Calculated properties

When the gas-phase dissociation SiCl2(CO) → SiCl(CO) + Cl is calculated with r2SCAN-D4//ωB97X-D3(BJ) (remark: not checked against measurements), the energy required to break the bond at T = 0 K is 3.44 eV.

We ran ωB97M-V//ωB97X-D3(BJ) on the dissociation of MoClBr2 into MoBr2 and Cl in the gas phase (remark: not checked against measurements) and found that its energy required to break the bond at T = 0 K is 3.89 eV.